Calculated properties

Q: What does transition-state theory on optB88-vdW//r2SCAN+rVV10 give for the reaction Ru(cymene)(chd) → Ru(cymene)* + chd (Ru(cymene)(chd) = (1,3-cyclohexadiene)(p-cymene)ruthenium) on amorphous Al2O3 with 7.2 OH per nm² (1.11 nm² cell, gas at 10 Pa) (remark: r2SCAN+rVV10 missed its lab check on sticking probabilities; a lower path may exist; crowded by its periodic images; includes a surface proton's move; one patch of a glass that a learned potential made; the products lie above the transition state; the saddle may be that of another motion; the slab has a lower form; with estimated vibrations)?
A: The log10 of the rate constant of the reaction from the adsorbed state in s⁻¹ (250 °C) is -1.5.

Q: What does transition-state theory on optB88-vdW//r2SCAN+rVV10 give for the reaction [C6H6N]* + HfCl4 → Cl* + [C6H6N]HfCl3 at a full inhibitor layer of aniline (bound by aniline + OH* → C6H6N* + H2O; 4.2 per nm²) on a-HfO2 slab with 6.7 surface OH per nm² (1.19 nm² supercell, gas pressure 10 Pa) (remark: not checked against measurements; from a constrained structure, not a true saddle; one patch of a glass that a learned potential made; with estimated vibrations)?
A: The log10 of the rate constant of the reaction from the adsorbed state in s⁻¹ (250 °C) is 1.4.

Task: estimate the transition-state theory on optB88-vdW//r2SCAN+rVV10 result for the reaction O-H* + Ru(EtCp)2 → O-Ru(EtCp)* + EtCpH (Ru(EtCp)2 = bis(ethylcyclopentadienyl)ruthenium) at a full inhibitor layer of butylphosphonic acid (bound by BuPO3H2 + OH* → PC4H10O3* + H2O; 3.4 per nm²) on a-SiO2 slab with 4.1 surface OH per nm² (1.45 nm² supercell, gas pressure 10 Pa) (remark: not checked against measurements; from a constrained structure, not a true saddle; one patch of a glass that a learned potential made; the slab has a lower form; with estimated vibrations).
Answer: log10 of the rate constant of the reaction from the adsorbed state in s⁻¹ (250 °C) -62.5

Q: What does transition-state theory on rev-vdW-DF2//r2SCAN+rVV10 give for the reaction N-H* + RuCpEt(CO)2 → N-Ru(C5H5)(CO)2* + C2H6 (RuCpEt(CO)2 = dicarbonyl(cyclopentadienyl)(ethyl)ruthenium) on a-Si3N4 surface bearing 4.3 NH2 groups and 4.3 NH groups per nm² (1.16 nm² supercell, gas pressure 10 Pa) (remark: this method missed its lab check on sticking probabilities; its edge-sharing tetrahedra may be unusually reactive; one patch of a glass that a learned potential made; the slab has a lower form; with estimated vibrations)?
A: The log10 of the rate constant of the reaction from the adsorbed state in s⁻¹ (250 °C) is -8.7.

Q: What does transition-state theory on rev-vdW-DF2//r2SCAN+rVV10 give for the reaction HfCp(NMe2)3 → Hf(C5H5)(NMe2)2* + NMe2* (HfCp(NMe2)3 = (cyclopentadienyl)tris(dimethylamido)hafnium) at a full inhibitor layer of benzenethiol (bound by PhSH → C6H5* + S* + ½ H2; 2.0 per nm²) on bare tungsten(110) (1.48 nm² supercell, gas pressure 10 Pa) (remark: not checked against measurements; the inhibitors move aside, over an unknown barrier; with estimated vibrations)?
A: The log10 of the rate constant of the reaction from the adsorbed state in s⁻¹ (250 °C) is -14.4.